First-principles data

interstitial-type H defect near the boundary of non-crystalline HfO2 on non-crystalline InGa3Zn2O8, on the a-InGa3Zn2O8 side, 1.2 Å from interface 2, bonds: 1 O at charge +1, 2 Zn at charge -1 by hybrid DFT (HSE06) (remark: one site in one model; shallow levels aren't counted) => thermodynamically stable charge state for all Fermi levels in the gap of amorphous InGa3Zn2O8 1 e
vacant O site near the boundary between non-crystalline Al2O3 and non-crystalline InGa3Zn2O8, depth in a-Al2O3 = 0.4 Å, relative to interface 2 by HISS (remark: one site in one model; shallow levels aren't counted; includes a wider rearrangement of the stack; a lower structure may be missing) => thermodynamically stable charge state for all Fermi levels in the gap of amorphous InGa3Zn2O8 2 e